DFT results

When NbNi2Fe in P4/mmm is calculated with HSE, the computed band gap is 0.0 eV.

When C6H10Cl4N4Sn in P-1 (pressure: 2 GPa) is calculated with r²SCAN+D3(BJ), the computed band gap is 1.7 eV.